Compound & Symmetry & Functional & Remark & ΔH$_{mix}$ relative to CoPtSi (P4/nmm) and IrPtSi (P4/nmm) [meV/atom] \\
\hline
CoIrPt$_2$Si$_2$ & P$\bar{4}$m2 & rSCAN & doubtful: it includes the strain energy of another functional's geometry & -4.204 \\